Simulation summary

* Na2O in Fm-3m, +2.4% uniaxial strain along [111], other dimensions held: B3LYP calculated smallest direct gap 3.591 eV
* LiAg$_3$Cl$_4$ in C2/m, #12, under biaxial strain of +1.5% in the (001) plane: PBE calculated smallest direct gap 1.411 eV